{"formula": "CoMn6Ru", "sg": "Cmmm", "xc": "r2SCAN", "net magnetization [Bohr magnetons per atom]": 1.1}